| Compound | Case | Method | Remark | Length of the shortest carbon–hydrogen bond [angstrom] | Longest C–H bond length [angstrom] | Δz above the uppermost heavy atom of the adsorbate-free surface [angstrom] |
|---|---|---|---|---|---|---|
| F-covered AlN(0001) (3 F per 4 topmost Al) | C atom (bonded to 3 H and N; C-N 1.49 Å; one of 2 alike) of intact adsorbed Hf(NMe2)4, θ = 1.00 nm⁻² | r²SCAN+rVV10 | the slab has an unscreened polarization field; partly dissociated, with a bond stretched by over 18%; a bond of the surface opens | 1.09 | 1.10 | 0.7 |